Simulation summary

Compound & Symmetry & Functional & Result \\
\hline
CuMgRhF6 & #102 & r2SCAN & rms vibrational amplitude of copper along a single axis at T = 0 K 0.048 Å; rms vibrational amplitude of magnesium along a single axis at T = 0 K 0.052 Å; rms vibrational amplitude of rhodium along a single axis at T = 0 K 0.034 Å; rms vibrational amplitude of fluorine along a single axis at T = 0 K 0.064 Å \\
BaPb2IF5 & #129 & r2SCAN & rms vibrational amplitude of barium along a single axis at T = 0 K 0.042 Å; rms vibrational amplitude of lead along a single axis at T = 0 K 0.036 Å; rms vibrational amplitude of iodine along a single axis at T = 0 K 0.049 Å; rms vibrational amplitude of fluorine along a single axis at T = 0 K 0.070 Å \\
defect chalcopyrite CdGa2Te4 & - & r²SCAN+rVV10 & rms vibrational amplitude of cadmium along a single axis at T = 0 K 0.046 Å; rms vibrational amplitude of gallium along a single axis at T = 0 K 0.046 Å; rms vibrational amplitude of tellurium along a single axis at T = 0 K 0.041 Å \\
InVF4 & #15 & r²SCAN+U & rms vibrational amplitude of indium along a single axis at T = 0 K 0.053 Å; rms vibrational amplitude of vanadium along a single axis at T = 0 K 0.040 Å; rms vibrational amplitude of fluorine along a single axis at T = 0 K 0.068 Å \\